r2SCAN+rVV10 run on Zr₂Te₃ in C2/m finished: resistivity × MFP, worst axis = 31.9 ×10⁻¹⁶ Ω m²
DFT-r2SCAN run on Sr₃PdGa₃Ge₂ in P6̄2m finished: resistivity × MFP, worst axis = 27.0 ×10⁻¹⁶ Ω m²